hexagonal TiNbAl [P6_3/mmc, hexagonal] by DFT (r2SCAN) → volume-normalised absorption cross-section of a small spherical particle in water over 400–700 nm 13 μm²/μm³, volume-normalised absorption cross-section of a small spherical particle in water over 700–1350 nm 4.1 μm²/μm³
orthorhombic Mg2MnRhAs2 [Ibam, orthorhombic] by DFT (r2SCAN) → number of electrons in occupied 3d states per Mn atom 5.7, centre of gravity of the occupied Mn 3d states with respect to the Fermi energy -3.23 eV, number of electrons in occupied 4d states per Rh atom 8.6, centre of gravity of the occupied Rh 4d states with respect to the Fermi energy -2.65 eV, number of electrons in occupied 4s states per As atom 1.7, centre of gravity of the occupied As 4s states with respect to the Fermi energy -11.98 eV
LaCu2Ge2 [P4/nmm] by DFT (r2SCAN) → cell volume per atom 18.1 Å3/atom
BaSe2 [C2/m] by hybrid DFT (HSE06) → calculated minimum direct energy gap 1.46 eV, calculated electronic band gap E_g with SOC included 1.45 eV
tetragonal CsInCl4 [I4_1/a, tetragonal] by r2SCAN+rVV10 → electron effective mass in the ab plane 0.67 m_e, m_e* along c 0.71 m_e
trigonal Al2AmSi2O8 [P-3c1, trigonal] by DFT (r2SCAN) → minimum Si–O interatomic distance 1.59 Å, minimum Al–O interatomic distance 1.70 Å, minimum Am–O interatomic distance 2.64 Å
NbMn [Pm-3m] by DFT (r2SCAN) → E_form 0.02 eV per atom
Cu2Au4Ga [I4/mmm] by DFT (r2SCAN) → lightness (L*) 84, colour parameter a* 0.00, CIELAB b* (+ yellow, − blue) 10, C* value in CIELAB color space 10
fingerite (Cu11V6O26) by DFT (r2SCAN) → B/G 1.86, speed of sound (longitudinal) 5.41 km/s, transverse speed of sound 3.03 km/s, average speed of sound 3.37 km/s, Debye temperature θ_D 446 K, minimum lattice thermal conductivity 1.3 W/(m K)
triclinic Mg3Mo2O8(SeO3) [P-1, triclinic] by DFT (r2SCAN) → first-order pressure coefficient of the electronic gap -1.4 meV/GPa, calculated ∂E_g/∂(ln V) 0.14 eV, calculated change in the smallest direct energy gap per unit volumetric strain 0.17 eV, bulk modulus 104 GPa
rhombohedral ScZr2Ru4Al [R-3m, rhombohedral] by DFT (r2SCAN) → interband imaginary permittivity ε″ at 3 eV 19, interband imaginary permittivity ε″ at 5 eV 14
tetragonal Mg2Pt5ZnSi2 [P4/mbm, tetragonal] by DFT (r2SCAN) → average Bader charge of Mg 1.67 e, average Bader charge of Pt -1.20 e, average Bader charge of Zn 0.59 e, average Bader charge of Si 1.04 e
rhombohedral Cu2ZnSi [R3m, rhombohedral] by DFT (r2SCAN) → number of electrons in occupied 3d states per Cu atom 9.7, centre of gravity of the occupied Cu 3d states with respect to the Fermi energy -3.79 eV, number of electrons in occupied 3d states per Zn atom 10, centre of gravity of the occupied Zn 3d states with respect to the Fermi energy -7.88 eV, number of electrons in occupied 3p states per Si atom 3.0, centre of gravity of the occupied Si 3p states with respect to the Fermi energy -5.27 eV
hexagonal CaNi2B [P6_222, hexagonal] by DFT (r2SCAN) → density of states at the Fermi level 0.49 per eV per atom
tetragonal thallium indium selenide by r2SCAN+rVV10 → number of electrons in occupied 4p states per Se atom 4.5, selenium 4p band centre (filled states only, valence band top at zero) -2.43 eV
triclinic Cu5Sc5O13 [P1, triclinic] by DFT (r2SCAN) → effective mass of electrons 4.70 m_e
orthorhombic ordered SrGa0.75Al0.25 [Pmm2, orthorhombic] by DFT (r2SCAN) → unscreened Drude plasma frequency ħω_p 2.84 eV, smallest principal value of unscreened ħω_p 1.95 eV, energy of the lowest-lying plasmon 10.47 eV, Q_LSP (−ε′/ε″) at 633 nm 0.01, solar absorptance α_s (opaque) 52 %, visible transmittance T_vis at a film thickness of 10 nm 38 %
hexagonal AuCr2HS4 [P-6m2, hexagonal] by DFT (r2SCAN) → average Bader volume per Au atom 25.8 Å3, average Bader volume per Cr atom 9.6 Å3, average Bader volume per H atom 4.1 Å3, average Bader volume per S atom 22.9 Å3
tetragonal Sr3FeTiO7 [I4mm, tetragonal] by r2SCAN+U → unscreened Drude plasma frequency ħω_p 1.83 eV, smallest principal value of unscreened ħω_p 0.33 eV, energy of the lowest-lying plasmon 1.06 eV, photon-energy span of the clear window above the plasmon 0.00 eV, solar absorptance α_s (opaque) 79 %, visible transmittance T_vis at a film thickness of 10 nm 79 %
hexagonal PdAg2F [P-6m2, hexagonal] by DFT (r2SCAN) → single-crystal elastic constant C11 151 GPa, single-crystal elastic constant C12 90.5 GPa, single-crystal elastic constant C13 91.4 GPa, single-crystal elastic constant C33 255 GPa, single-crystal elastic constant C44 17.8 GPa
rhombohedral thallous iodate [R3m, rhombohedral] by r2SCAN+SOC → energy separation of the spin-split valence bands 85 meV, valence-band linear Rashba/Dresselhaus spin-splitting coefficient 0.44 eV Å, conduction-band spin splitting 56 meV, spin-splitting coefficient α_CB 0.71 eV Å
orthorhombic BaRhGa3 [Imma, orthorhombic] by DFT (r2SCAN) → minimum Rh–Ga interatomic distance 2.46 Å, minimum Ba–Ga interatomic distance 3.40 Å
monoclinic Sn3WO6 [C2/c, monoclinic] by r2SCAN+rVV10 → m*_e (∥ layers) 1.6 m_e, electron DOS mass m_de 2.3 m_e, 300 K effective density of conduction-band states N_C 8.6e+19 cm⁻³, energy offset of the second conduction band from the first 0.07 eV, hole effective mass m_p* 4.4 m_e, effective hole mass in the layer plane 5.0 m_e
orthorhombic Sc7Sn3N2 [Cmmm, orthorhombic] by DFT (r2SCAN) → D(E_F) with spin-orbit interaction 0.59 per eV per atom
monoclinic La4RhIr2 [C2/m, monoclinic] by DFT (r2SCAN) → single-crystal elastic constant C11 72.4 GPa, single-crystal elastic constant C12 50.9 GPa, single-crystal elastic constant C13 43.3 GPa, single-crystal elastic constant C22 102 GPa, single-crystal elastic constant C23 48.0 GPa, single-crystal elastic constant C33 95.2 GPa
KReOBr4 [C2/m] by r2SCAN+rVV10 → largest spin magnetic moment in an atom-centered sphere 0.78 μ_B
MgPd2 [Pnma] by DFT (r2SCAN) → bulk elastic modulus 128 GPa
cubic SrCaMgZn [F-43m, cubic] by DFT (r2SCAN) → interband imaginary permittivity ε″ at 3 eV 5.2, interband imaginary permittivity ε″ at 5 eV 1.9
monoclinic Na2Ni2PtO6 [C2/m, monoclinic] by r2SCAN+U → m_e* along [101] 1.8 m_e, conduction-band effective mass along b 2.3 m_e, electron effective mass at 4° from [10−1] 12 m_e
orthorhombic Y3RhZn [Fmmm, orthorhombic] by DFT (r2SCAN) → width of the hyperbolic region 0.00 eV, mean imaginary dielectric constant ε₂ due to interband transitions at wavelengths of 800 to 2500 nm 40
H10B2N2 [Pc] by r2SCAN+SOC → energy separation of the spin-split valence bands 0.00 meV, conduction-band spin splitting 0.00 meV
Li2CaThCl8 [P-1] by r2SCAN+rVV10 → average Bader charge of Li 0.90 e, average Bader charge of Ca 1.61 e, average Bader charge of Th 2.63 e, average Bader charge of Cl -0.76 e